1. gaseous SiCl(OSiH3), name: chloro(siloxo)silicon: G0W0@ωB97X-D3(BJ)//ωB97X-D3(BJ) (remark: not checked against measurements) binding energy of occupied level 11 (counted from the highest, with levels of like energy grouped) 25.1 eV, binding energy of occupied level 12 (counted from the highest, with levels of like energy grouped) 31.3 eV